Simulation summary

| formula | symmetry | method | remark | formation enthalpy [eV/atom] |
|---|---|---|---|---|
| PdSeTe | P-3m1 | vdW-DF | doubtful: it includes the strain energy of another functional's geometry | -0.06 |